Calculated properties

Q: What does r2SCAN give for cubic Sc$_{2}$CdO$_{4}$ (Fd$\bar{3}$m)?
A: The enthalpy of formation is -3.12 eV atom⁻¹.

Task: estimate the r2SCAN result for Rb2K12Se7 (P-6).
Answer: enthalpy of formation -1.26 eV atom⁻¹

Task: estimate the r2SCAN result for tetragonal PtCoHf$_{4}$ (I422).
Answer: enthalpy of formation -0.49 eV atom⁻¹

Q: What does r2SCAN give for tetragonal RhV$_{8}$ (I4/mmm)?
A: The enthalpy of formation is -0.19 eV atom⁻¹.

Q: What does r2SCAN give for rhombohedral CoFe$_{8}$ (R$\bar{3}$)?
A: The enthalpy of formation is -0.06 eV atom⁻¹.

Task: estimate the PBEsol result for orthorhombic La$_{3}$SrTe$_{4}$ (Cmmm).
Answer: enthalpy of formation -1.61 eV atom⁻¹

Q: What does HSE06 give for rock salt YN (Fm$\bar{3}$m)?
A: The enthalpy of formation is -1.81 eV atom⁻¹.
Experiment gives YN (Fm-3m) a formation enthalpy of -1.551 eV/atom (cubic, 298 K).

Q: What does r2SCAN give for tetragonal Ag$_{5}$B$_{3}$ (I4/mcm)?
A: The enthalpy of formation is 0.66 eV atom⁻¹.

Q: What does r2SCAN+rVV10 give for Li6MgPd12 (R-3)?
A: The enthalpy of formation is -0.32 eV atom⁻¹.

Task: estimate the r2SCAN result for Pd5ZnS (P4/mmm).
Answer: enthalpy of formation -0.36 eV atom⁻¹

Task: estimate the r2SCAN result for cubic Al$_{5}$CuS$_{8}$ (F$\bar{4}$3m).
Answer: enthalpy of formation -1.18 eV atom⁻¹

Task: estimate the r2SCAN result for orthorhombic Zr$_{4}$C$_{3}$O (Cmmm).
Answer: enthalpy of formation -1.52 eV atom⁻¹

Task: estimate the HSE06 result for tetragonal Al$_{3}$CuAs$_{2}$Se$_{2}$ (P$\bar{4}$m2).
Answer: enthalpy of formation -0.70 eV atom⁻¹

Q: What does HSE06 give for Li2SnSe3 (Cc)?
A: The enthalpy of formation is -0.94 eV atom⁻¹.

Task: estimate the r2SCAN+rVV10 result for rhombohedral InScTe$_{3}$ (R3m).
Answer: enthalpy of formation -0.92 eV atom⁻¹

Q: What does r2SCAN give for monoclinic Sn$_{4}$Rh$_{3}$ (C2/m)?
A: The enthalpy of formation is -0.41 eV atom⁻¹.

Q: What does r2SCAN give for orthorhombic Ti$_{2}$HfC$_{3}$ (Immm) (spin polarisation off)?
A: The enthalpy of formation is -0.97 eV atom⁻¹.

Task: estimate the r2SCAN+rVV10 result for tetragonal Zn$_{2}$LaPN$_{4}$ (I$\bar{4}$2m).
Answer: enthalpy of formation -0.93 eV atom⁻¹

Q: What does PBEsol give for L12 PbPt$_{3}$?
A: The enthalpy of formation is -0.08 eV atom⁻¹.

Task: estimate the r2SCAN result for hexagonal Ni$_{6}$Si$_{2}$B (P$\bar{6}$2m).
Answer: enthalpy of formation -0.47 eV atom⁻¹

Task: estimate the HSE06 result for triclinic Pb$_{2}$B$_{2}$O$_{5}$ (P1).
Answer: enthalpy of formation -1.93 eV atom⁻¹

Q: What does r2SCAN give for tetragonal ZnZr$_{2}$ (I4/mcm)?
A: The enthalpy of formation is -0.21 eV atom⁻¹.

Q: What does r2SCAN give for monoclinic WMg$_{3}$O$_{6}$ (P2$_{1}$/c)?
A: The enthalpy of formation is -2.74 eV atom⁻¹.

Task: estimate the r2SCAN result for LaAs2 (P21/c).
Answer: enthalpy of formation -1.24 eV atom⁻¹

Task: estimate the r2SCAN result for Pt (Fm-3m).
Answer: enthalpy of formation 0.00 eV atom⁻¹

Q: What does r2SCAN give for L21 SnTiFe$_{2}$?
A: The enthalpy of formation is -0.12 eV atom⁻¹.

Task: estimate the r2SCAN result for cubic SnMg$_{3}$O (Pm$\bar{3}$m).
Answer: enthalpy of formation -1.14 eV atom⁻¹

Task: estimate the r2SCAN result for cubic NiCo$_{3}$Si$_{8}$ (Pm$\bar{3}$m).
Answer: enthalpy of formation -0.42 eV atom⁻¹

Q: What does PBEsol give for tetragonal Ca$_{7}$Sb$_{3}$N$_{2}$ (I4/mmm)?
A: The enthalpy of formation is -1.11 eV atom⁻¹.

Task: estimate the PBEsol result for monoclinic Ga$_{2}$Te$_{3}$ (Cc).
Answer: enthalpy of formation -0.27 eV atom⁻¹
As measured, Ga2Te3 (F-43m) has a formation enthalpy of -199 kJ/mol (298 K, calorimetry).

Q: What does HSE06+D3 give for orthorhombic InSeCl (Pmmn)?
A: The enthalpy of formation is -0.91 eV atom⁻¹.

Q: What does r2SCAN give for tetragonal ZnCdSi$_{2}$P$_{4}$ (I$\bar{4}$)?
A: The enthalpy of formation is -0.33 eV atom⁻¹.